Simulation summary

Compound  Symmetry  Case  Method  Remark  Result
ligand-exchange intermediate for NbF5(g) + AlH(CH3)2(g) → NbHF4(g) + Al(CH3)2F(g)  -  singlet, with both the reactant and the product bonds  ωB97X-D3(BJ)  -  ΔS(298 K, 1 bar) relative to separated reactants -170.6 J/(mol K); r(Nb–Al) for the extra bond linking the two reactants 2.98 Å; bond order (Mayer) of the additional Nb···Al bonding interaction between the reactants 0.17; Hirshfeld charge of the first reactant fragment -0.04 e
F on O's site in a stack of amorphous SiO2 between Mo(110) electrodes with 1.8 more O per nm²  -  9.1 Å from the electrode's outer plane at interface 1, in the amorphous SiO2, at a site bonded to 2 Si, 8.9×10¹³ per cm²  HSE06  one site in one model; includes a wider rearrangement of the stack; a lone defect's would differ; not checked against measurements  defect formation energy at the electrode Fermi level, referenced to F2 and O2 molecules 2.32 eV
Co  P63/mmc  interstitial H (H_i) diffusion, FM spin configuration  RPBE  this method missed its lab check on activation energies  migration barrier for 3D diffusion without ZPE correction 0.52 eV; E_m (3D diffusion, with ZPE) 0.56 eV
surface reaction CH3NH* → CH3* + NH* on the N termination of ε-phase TaN(10-11)  -  -  r²SCAN+rVV10//rev-vdW-DF2  not checked against measurements  Δ_rE for separately adsorbed species -1.06 eV
bilayer of H-WSTe (Te-W-S from the bottom) on WSe2 sliding from AbA BcB to AbA CaC stacking  -  bottom-up stacking notation, uppercase anions, strained into a commensurate 1×1 cell  LDA  not checked against measurements; the LDA lacks long-range dispersion  interlayer adhesion energy in AbA CaC stacking 13.16 meV/Å^2
[Cr(OH)4(H2O)2]⁻ in aqueous solution  -  octahedral, spin multiplicity 4  ωB97M-V/SMD//B3LYP-D4 with no outer waters  -  WBI_min(Cr–OH) 0.46; max. WBI(Cr–OH) 0.54; Cr–OH2 Wiberg bond index 0.20
symmetric Σ9 (221)[1-10] tilt boundary with Cu-for-Al substitution in RuAl (CsCl prototype)  -  1.25 solutes per nm² of boundary  r²SCAN  -  shortest Cu-Ru contact 2.53 Å; shortest Cu-Al contact 2.61 Å; Cu solute Bader net charge -0.04 e; change in grain boundary normal expansion with respect to the clean boundary -0.02 Å
fluorinated monoclinic HfO2(-111), with 18.3 F per nm²  -  band of the Hf-F stretch of F bonded to two Hf (mixed with the antisymmetric Hf-F stretch of F bonded to three Hf; skeletal bend at Hf bonded to five F and three O; 6 modes per cell), cell area 1.3 nm²  PBEsol  -  average length of the bonds undergoing the stretching vibration 2.009 Å
wurtzite Al0.67Sc0.33N doped with 8.33% Y on the cation sites  -  (0001) film, +3% biaxial strain, one Al28Sc16Y4N48 SQS  r²SCAN+rVV10  not checked against measurements  piezoelectrically stiffened longitudinal sound velocity along the c axis 7.95 km/s
bare Ru(0001) surface  -  tricarbonyl(trimethylenemethane)ruthenium adsorbed on a full inhibitor layer of isopropanol (bound by iPrOH → C3H7O* + ½ H2; 3.8 per nm²), surface cell area 1.57 nm², p = 10 Pa  transition-state theory on r²SCAN+rVV10  not checked against measurements; it binds more strongly between the inhibitors; with estimated vibrations  log10(θ) at adsorption-desorption equilibrium for the intact molecule, 250 °C, reactions ignored -9.7
formerly bare AlN(10-10) after exchanging 2.2 N per nm² for Cl at 3 Cl per N  -  0.93 nm² surface cell  r²SCAN+rVV10  -  energy of the highest occupied electronic state in the slab's upper half, with the vacuum level at zero -7.23 eV; E_LUMO − E_vac for the upper half of the slab -3.13 eV
Ta  Im-3m  S in an interstitial position (S_i)  r²SCAN  not checked against measurements  formation energy relative to the most stable S site 0.00 eV
the transition state of the gas-phase silylation AlH(CH3)2 + SiH4 → AlH(SiH3)(CH3) + CH4  -  singlet path  ωB97X-D3(BJ)  -  absolute value of the imaginary frequency 1395 cm⁻¹; r(Al–H) for the extra bond linking the two reactants 1.66 Å; bond order (Mayer) of the additional Al···H bonding interaction between the reactants 0.29; Hirshfeld charge of the first reactant fragment 0.02 e
alpha-quartz GeO2  P3121  N on O's site, charge 0, spin 1/2, about C1 symmetry, nucleus: O with 2 Ge at 1.74 to 1.75 Å, 3.29 Å from the atom with the most spin  r²SCAN on HSE06 geometries  -  eQV_zz/h at the ¹⁷O nucleus -7.26 MHz; spin-up minus spin-down electron count in the atom's Voronoi cell 0.007 electrons
ZnGaInO4  P2/m  Mg–Ga defect pair (Mg_Zn–Ga_Zn), net charge +1, row-wise ordering of Ga and Zn atoms  r²SCAN  such values missed their lab check  O 1s initial-state CLS (binding-energy scale, perfect-crystal reference) of one atom at a distance of 3.4 Å from the defect centre 0.65 eV; initial-state O 1s BE shift vs. pristine bulk (one atom at 3.5 Å from the defect center, lower-valued of 2 distinct environments there) 0.01 eV; initial-state O 1s core-level binding energy shift relative to the pristine crystal for an atom 3.5 Å from the defect center (higher value of 2 inequivalent site types at that distance) 0.48 eV
sinoite (Si2N2O)  -  H–vacancy defect pair (H_i–Vac_Si), charge -2, spin 1/2, about C1 symmetry, nucleus: N with 2 Si at 1.69 to 1.70 Å, with the most spin  HSE06  -  ¹⁴N principal hyperfine coupling constant (smallest in magnitude) 2.67 MHz; ¹⁴N HFC principal value A_ii (second largest in magnitude) 3.69 MHz; A(¹⁴N) principal value (largest in magnitude) 114 MHz; core polarisation term of the ¹⁴N isotropic HFCC -36.3 MHz
bare Mo(110) surface  -  reaction Hf(NMe2)4 → C8H23HfN4* + H* (by C-H scission; Hf(NMe2)4 = tetrakis(dimethylamido)hafnium) at a full inhibitor layer of bis(dimethylamino)dimethylsilane (bound by SiMe2(NMe2)2 → SiC6H17N2* + ½ H2; 2.0 per nm²), less one molecule per cell,, surface cell area 1.54 nm², p = 10 Pa  transition-state theory on optB88-vdW//r²SCAN+rVV10  not checked against measurements; an unconfirmed saddle; assumes that the H is carried off; the inhibitors move aside, over an unknown barrier; with estimated vibrations  log10 of net reaction events per site per second at 150 °C, disregarding competing reactions 2.3; log10 of net reaction events per site per second at 250 °C, disregarding competing reactions 0.7; log10 of net reaction events per site per second at 350 °C, disregarding competing reactions -0.4
reaction CNH* → NH* + C* on Ni/Si-terminated NiSi(010) (axes b < a < c)  -  -  rev-vdW-DF2  not checked against measurements  Δ_rE for separately adsorbed species -0.77 eV
Sb2 cluster adsorbed on clean GaN(10-10)  -  most stable cluster geometry obtained, surface reaction not included  HSE06+D3(BJ)//r²SCAN+rVV10  the same calculation in r2SCAN+rVV10 missed its lab check  island binding energy per atom with respect to well-separated adatoms (> 0 if bound) 0.79 eV; energy to remove one atom from the cluster as an isolated adatom 1.58 eV; cohesive energy per atom of the adsorbed cluster, including its bonding to the surface, vs. free atoms (positive = bound) 3.30 eV
[Ni(C4H4O5)(H2O)5] dissolved in water  -  octahedral, triplet, ligand bound by 1 carboxyl O, protonated at alcohol O; ligand, in any protonation state: L-malate  ωB97M-V/SMD//B3LYP-D4 with 12 explicit outer waters  -  total intrinsic atomic orbital (IAO) charge on the outer waters 0.04 e
a-In–Ga–Zn–O with cation ratio In:Ga:Zn = 3:1:2  -  O atom (bonded to 4 In at 2.09 to 2.40 Å), pristine, quenched model 6  r²SCAN  such values missed their lab check; a learned potential made the glass  ¹⁷O C_Q 1.93 MHz; electric field gradient asymmetry parameter 0.55
Y–Cs pair (neutral atoms, isolated)  -  lowest electronic state obtained, classical binary collision, repulsive part of the potential only, energy in the centre-of-mass frame  scalar-relativistic LDA  not checked against measurements  transport cross-section σ_tr at E = 100 eV 5.98 Å²; transport cross-section σ_tr at E = 300 eV 3.62 Å²; transport cross-section σ_tr at E = 1000 eV 1.91 Å²; transport cross-section σ_tr at E = 3000 eV 1.02 Å²
O-site F dopant in amorphous InGaZnO (In/Ga/Zn = 1/3/2)  -  host O site with Ga/In/In/Zn neighbours originally at 1.85/2.06/2.12/2.47 Å  HSE06 (relaxed in HSE06)  a learned potential made the glass; not checked against measurements; one site in one model; the ion has left its site, so it's more like an interstitial near a neutral vacancy  transition level ε(-/+) measured down from the CBM -0.38 eV
H-capped InP(001)-2×2  -  reaction Ga(C2H5)3(g) + H* → Ga(C2H5)2* + C2H6(g) (exchange with a surface group; the molecule's C atom bonds to the surface group's H atom, and the rest of the molecule stays on the surface) at a surface P atom, one H per dimer, 1.39 nm² cell  ωB97M-V//r²SCAN+rVV10  not checked against measurements  E_ads before reaction (negative = bound) -1.32 eV; reaction energy after desorption of the gaseous product, relative to the separated reactants -1.53 eV; energy of reaction from isolated reactants to adsorbed products, before any product desorbs -1.48 eV